Simulation summary

| Crystal | Space group | System | Functional | Remark | Result |
|---|---|---|---|---|---|
| P2Se | P21/m | +1.5% biaxial strain in the (001) plane, other dimensions held | r2SCAN+D3(BJ) | without LO-TO splitting | highest zone-center phonon frequency 454 cm-1 |
| Ni3Ga2Al | P-3m1 | - | LDA | - | formation energy -0.54 eV/atom |